Computed values

PdCl3F (Cm) by DFT (r2SCAN) -> ⟨dNN⟩ for F 1.966 Å, ⟨dNN⟩ for Cl 2.301 Å